Crystal & Symmetry & System & Functional & Index of refraction n(λ → ∞) at the independent-particle level & Long-wavelength birefringence in the independent-particle approximation \\
\hline
Ca14Ac7P6NI28 & P3, trigonal & gap: HSE06, wavelength: 589, thickness: 500 & r²SCAN with independent particles and HSE06's gap, at long wavelengths & 2.10 & 0.070 \\